First-principles data

With r2SCAN+rVV10, we obtain for Ni replacing Ag in chalcopyrite AgAlS₂ (No. 122) (1 in 8) a net spin magnetization integrated over the cell of 1 μ_B and a maximum local spin moment of 0.889 μ_B.
Calculations on In₄Al₂NP₅ (No. 6) with r2SCAN meta-GGA yield a cell length a of 6.865 Å, a unit-cell parameter b of 3.967 Å and a c lattice constant of 9.718 Å.